Compound	Case	Method	Remark	Free-surface segregation energy from a substitutional site in bulk NiSi (negative if bound) (solute on the NiSi fracture surface) [eV]
Pnma NiSi(010) ∥ bilayer graphene coincidence interface with Cl on an Ni site	interfacial area of 1.13 nm² per solute, 4:21 surface-cell matching, rotated 12.6°, strains of 2.4% and 1% applied to the graphene	r²SCAN+rVV10	not checked against measurements; an idealized interface, with no sites tried inside the graphene	-6.77